formula, space group, system, theory, remark, E_form [eV]
magnesium zinc oxide (Mg6ZnO7), C2/m, "neutral magnesium vacancy (site 3 of 3), vs. pure elements, 42 atoms/cell", r2SCAN, doubtful: it includes the strain energy of another functional's geometry, 8.37
WMo3S8, Pmm2, "neutral Mo vacancy (site 3 of 3), 24-atom cell, from the pure elements", PET-OMat-S+D3(BJ) (machine-learned potential), -, 6.67